Simulation summary

When BIBO (bismuth triborate) (gap: HSE06, wavelength: 589, thickness: 500) is calculated with HSE06 (with PBE's spin-orbit coupling added), the computed excess of the least direct gap over the band gap with spin-orbit coupling is 0.33 eV. When PbCO3 (lead carbonate) (space group R3m) (gap: HSE06, wavelength: 589, thickness: 500) is calculated with HSE06 (with PBE's spin-orbit coupling added), the computed excess of the least direct gap over the band gap with spin-orbit coupling is 0.08 eV.